1. Ruddlesden-Popper Fe2Sr3O6, (001) facet: DFT-r2SCAN surface energy σ 0.74 J/m^2
2. SnIn2ZnO6 [Ibca]: DFT-HSE06 computed lowest direct bandgap 2.65 eV
3. AgAlTeS [I212121]: DFT-r2SCAN cell volume per atom 25.6 Å3/atom
4. CdHg2Te2S [Imm2]: r2SCAN+rVV10 density 7.07 g/cm3, ΔE vs. competing phases 68 meV atom⁻¹, cohesive energy 2.12 eV atom⁻¹
5. Ti2VPd [P4/mmm]: DFT-r2SCAN site magnetic moment (max.) 1.28 Bohr magnetons, net magnetization 0.00 T, spin polarization ratio at the Fermi energy (absolute value) 0.00 %, energetic preference for ferromagnetism over the lowest-lying alternative ordering -17 meV per magnetic atom
6. Nb2HfC [Cmmm]: r2SCAN, from the optical spectrum free-carrier plasma energy 4.11 eV
7. Al2SbP [I-42d]: DFT-r2SCAN electron-phonon coupling strength calculated with r2SCAN at a hole concentration of 0.1 per atom 0.68, logarithmic average phonon frequency ω_log at 0.1 holes per atom in r2SCAN 14.8 meV, r2SCAN-based critical temperature for superconductivity in anisotropic theory under p-type doping of 0.1 holes per atom 4.9 K, r2SCAN-calculated critical temperature for superconductivity at a hole doping level of 0.1 per atom 4.9 K
8. SnZr3O8 [P-43m]: DFT-r2SCAN max. principal κL (300 K, BTE, r2SCAN) 4.03 W/m-K